First-principles data

An In atom (bonded to 4 O at 2.04 to 2.10 Å) in low-density a-InGaZnO4 model with ρ = 5.24 g·cm⁻³ (melt-quench model no. 8, without defects) was studied in LAK on r2SCAN geometries (remark: such values missed their lab check, which had only other elements; a learned potential made the glass), where its indium-115 quadrupolar coupling C_Q equals -201 MHz.